First-principles data

At the DD-PBE0 on HSE06 geometries level, Mg on Al's site next to interstitial H in wurtzite AlN (P63mc) (charge +1, spin 1/2, about Cs symmetry, nucleus: Al with 4 N at 1.89 Å, 2.9 Å from the atom with the most spin) shows a ²⁷Al nuclear quadrupole coupling constant (NQCC) of 1.00 MHz and an integrated spin magnetization in the atom's Voronoi volume of -0.004 electrons.